RPBE ΔSCF on r²SCAN+rVV10 geometries predicts that an I atom (bonded to Ta; I-Ta 2.65 Å; one of 3 alike) of gaseous tantalum pentaiodide (TaI5) (isolated molecular species) (remark: its lab check passed, but lacked some of these elements) has a core-level I 3d5/2 binding energy (from the vacuum level, calibrated to one measured line) of 626.08 eV and a core-level I 3d5/2 binding-energy shift (relative to I bonded to H in gaseous HI) of -1.48 eV.
ωB97M-V//ωB97X-D3(BJ) predicts that the gas-phase dissociation VOBr⁺ → VBr⁺ + O (remark: not checked against measurements; unsure, as CCSD(T) disagrees) has a dissociation energy at 0 K of 4.83 eV.
r²SCAN + SOC gives fluorite-type PtGa2 (Fm-3m) (remark: not checked against measurements; the phonons aren't converged) an electron-phonon coupling constant λ of 0.681, a transport electron-phonon coupling constant λ_tr of 0.656 and a logarithmic average phonon energy ω_log of 9.00 meV.
transition-state theory on r²SCAN+rVV10 predicts that the reaction [CH2O3S]H* + RuO4 → [CH2O3S]ORuO2(OH)* at a full inhibitor layer of methanesulfonic acid (bound by MeSO3H + OH* → CH3SO3* + H2O; 0.7 per nm²) on methylated amorphous SiO2 (a model of SiOCH), with 2.8 Si-CH3 and 1.4 OH per nm² (1.45 nm² cell, gas at 10 Pa) (remark: not checked against measurements; an unconfirmed saddle; one patch of a glass that a learned potential made; the slab may have a lower form; with estimated vibrations) has a log10 of the prefactor of the reaction from the adsorbed state in s⁻¹ (250 °C) of 11.7 and a log10 of the rate constant of the reaction from the adsorbed state in s⁻¹ (250 °C) of -2.6.
DFT (PBEsol) gives wurtzite-type Al0.67Sc0.33N with indium substituted on 8.33% of the cation sites (zero stress, one Al28Sc16In4N48 special quasirandom structure (SQS)) (remark: not checked against measurements) a lattice constant a of 3.296 Å and a lattice constant c of 5.061 Å.
PBEsol (partly with r²SCAN force constants) + T-matrix and Boltzmann transport predicts that Er on Ga's site in zinc-blende GaAs (F-43m) (neutral) (remark: the same calculation in r2SCAN missed its lab check; from a small supercell, whose images affect the defect strongly) has a threshold defect concentration (lowering the lattice thermal conductivity at 300 K by 10%) of 2.8e+18 cm⁻³ and a threshold defect concentration (lowering the lattice thermal conductivity at 300 K by 50%) of 8e+19 cm⁻³.
DFT (r2SCAN) predicts that a Ti_Ga center in GaN (q = +1) has an on-site force constant of Ti (softest direction) of 25.2 eV/Å², an on-site force constant of Ti (intermediate direction) of 28.1 eV/Å² and an on-site force constant of Ti (stiffest direction) of 28.1 eV/Å².
scalar-relativistic r²SCAN predicts that a free pair of neutral tellurium and lutetium atoms (lowest-energy electronic state found) has a highest occupied orbital energy (0.9 Å apart) of -4.21 eV, a highest occupied orbital energy (1 Å apart) of -4.35 eV, a highest occupied orbital energy (1.1 Å apart) of -4.48 eV, a highest occupied orbital energy (1.2 Å apart) of -4.11 eV, a highest occupied orbital energy (1.3 Å apart) of -3.44 eV and a highest occupied orbital energy (1.4 Å apart) of -4.03 eV.
r²SCAN+rVV10 predicts that Cl2 on am-Al2O3 with a surface OH concentration of 7.2×10¹⁴ cm⁻² (molecularly adsorbed at 0.90 per nm²) (remark: one small patch, and a learned potential made the glass; the surface is metastable, as it has a lower form) has a shortest bond from adsorbate Cl to surface O of 2.34 Å, a shortest hydrogen bond (O-H···Cl, from the surface's H to the acceptor) of 2.42 Å and a largest change in Cl-Cl bond length on adsorption of 0.090 Å.
HSE06-D3(BJ)//r²SCAN+rVV10 gives the reaction BH2* → BH* + H* (decomposition of an adsorbed fragment; the group's H moves to a surface Si atom that is three or more bonds from its site, and its B atom bonds to a surface Si atom that is bonded to its site) at the two atoms of one dimer (Si-BH2 and Si-H) on otherwise clean Si(001) 2×1 surface with one C atom in the nearest equivalent outermost-layer site not bonded to the site (2.36 nm² slab cell) (remark: not checked against measurements; the reference surface relaxed to a lower form; the surface rearranged as it relaxed) a reaction energy of 0.50 eV and a reaction energy (to the product, at the best site found) of -0.67 eV.
RPBE on rescaled r²SCAN geometries predicts that an isolated [100] nanowire with a diameter of 1.48 nm, made of Al2Cu (I4/mcm) (modeled as a periodic Al48Cu24 cell of 72 atoms) (remark: this method missed its lab check on elements' work functions; partly reconstructed from the ideal cut) has a work function of 4.15 eV.
RPBE//rev-vdW-DF2 predicts that *WOCl3 → *WOCl2 + *Cl over W(110) (remark: further bonds break past the saddle) has an activation barrier from the adsorbed reactant of 0.49 eV.
r²SCAN-D4//ωB97X-D3(BJ) predicts that the gas-phase dissociative ionization e⁻ + Zn(CH2tBu)Cl → Zn(CH2tBu)⁺ + Cl + 2 e⁻ (remark: not checked against measurements) has a thermochemical threshold energy at 0 K of 11.44 eV.
CCSD(T)//ωB97X-D3(BJ) gives the gas-phase dissociative electron attachment e⁻ + TeH(iPr) → TeH + iPr⁻ (remark: not checked against measurements) a thermochemical threshold energy at 0 K of 2.29 eV.
hybrid DFT (HSE06) gives polar orthorhombic (Pca2_1) HfO2, Zr on 50% of cation sites, dopants filling adjacent cation planes in turn, planes normal to the polar phase's c axis (Hf16Zr16O64 supercell, zero stress) (remark: not checked against measurements) a mean optical permittivity of 4.56.
PBE0-D3(BJ) gives the gas-phase reaction Ti(OMe)3(OEt) → Ti(OH)(OMe)3 + C2H4 a magnitude of the transition state's imaginary frequency of 1938 cm-1, a C-H distance in the transition state (breaking bond) of 1.363 Å, a O-C distance in the transition state (breaking bond) of 1.932 Å and a O-H distance in the transition state (forming bond) of 1.296 Å.